DFT results

r2SCAN gives silicon dissolved at low concentration in TiMoN<sub>2</sub> in Pmmn, No. 59 a heat of solution of Si on N's site of 5.15 eV, a heat of solution of Si on N's site at saturation of 6.82 eV and a change of volume by one atom of Si on N's site of 11.7 Å³.